| Compound | Space group | Case | Method | Remark | Result | experiment |
|---|---|---|---|---|---|---|
| TbMoO4Cl | C2/m | - | hybrid DFT (HSE06) | - | volume per atom 17.5 Å3/atom | - |
| Cu2CdGeTe3S | Cm | - | r2SCANh | - | computed E_g^dir 0.80 eV; ρ 5.78 g/cm^3; E_compound − E_competing phases 25 meV per atom | - |
| Y3MoO7 | C222_1 | - | r2SCAN+U | the magnetic order is undecided | largest local moment 0.53 μB; net magnetization 0.08 T; energetic preference for ferromagnetism over the lowest-lying alternative ordering 0.0 meV per magnetic atom | - |
| Cs2ZrSe3 | Cmcm | - | hybrid DFT (HSE06) | - | computed E_g^dir 2.21 eV; computed E_g^SOC 2.18 eV | - |
| Ba(BF4)2 | C2/m | - | r2SCAN+rVV10 | - | shear modulus G 18 GPa; tensile modulus 49 GPa | - |
| ordered PbSe0.25S0.75 | R-3m | - | r2SCAN+rVV10 | - | bulk modulus B_0 59 GPa | - |
| InS | P6_3/mmc | - | HSE06+D3 | - | computed electronic band gap 1.70 eV | InS (orthorhombic, Pnnm): band gap = 2.07 eV (4.2 K) |
| SrZnSe2 (111) | P-4m2 | - | r2SCAN+rVV10 | - | ionization potential 4.20 eV | - |
| Cd6MnO8 | Fm-3m | - | DFT (r2SCAN) | - | shear modulus G 51 GPa; tensile modulus 136 GPa | - |
| Hf7SiO16 | P1 | - | an optimally tuned hybrid with spin-orbit coupling | - | computed electronic band gap 6.97 eV | - |
| YCu2ScTe4 | P2/m | - | r2SCAN+rVV10 | - | κ_L along a at 300 K (BTE, r2SCAN) 1.36 W m-1 K-1; lattice thermal conductivity along the b axis at 300 K (BTE, r2SCAN) 2.41 W m-1 K-1; κ_ph ∥ c (300 K, BTE, r2SCAN) 1.64 W m-1 K-1; mean free path above which phonons carry half of the heat at 300 K (Boltzmann transport, r²SCAN) 32.4 nm; average lattice thermal conductivity κ_L at 300 K without isotope scattering (Boltzmann transport equation, r2SCAN) 1.81 W m-1 K-1; proportion of heat-carrying phonon scattering due to four-phonon interactions in an r2SCAN BTE calculation at 300 K 18.9 % | - |
| hexagonal La(OH)3 | - | - | G0W0 with spin-orbit coupling | - | computed electronic band gap 6.49 eV | - |
| Ti3GeO8 | Immm | - | r2SCAN+rVV10 | - | ρ 4.73 g/cm^3; E_compound − E_competing phases 28 meV per atom; cohesive energy of the solid 6.45 eV atom⁻¹ | - |
| Si2ON2 | Cmc21 | - | BSE on r2SCAN | - | O K-edge linear dichroism 3.15 Mb; BSE depth of the lowest-energy O K-edge XAS peak below the CBM 0.4 eV | - |
| L21 ScNi2In (111) | - | NSP calculation | DFT (r2SCAN) | - | surface energy σ 1.68 J m-2 | - |
| LiNiMnO4 | Imma | temperature: 300, grain: 20, mass of: Mn, mass: 120.0 | Boltzmann equation in r2SCAN+U, with Mn's mass set to 120 | without scattering by spins | average lattice thermal conductivity at 300 K (BTE, r2SCAN+U) with the atomic mass of one element changed 20.16 W m-1 K-1; largest principal value of the r2SCAN+U BTE lattice thermal conductivity tensor at 300 K after mass substitution on one element 25.50 W m-1 K-1; smallest principal value of the lattice thermal conductivity tensor at 300 K from the Boltzmann transport equation with r²SCAN+U and a modified mass for one element 15.85 W m-1 K-1; lattice thermal conductivity anisotropy ratio κ_max/κ_min at 300 K (BTE, r2SCAN+U, one element's mass changed) 1.61; average isotopically pure lattice thermal conductivity at 300 K (BTE, r2SCAN+U, atomic mass of one element modified) 20.45 W m-1 K-1; lattice thermal conductivity along the a axis at 300 K from the Boltzmann transport equation using r²SCAN+U, with the mass of one element altered 19.14 W m-1 K-1 | - |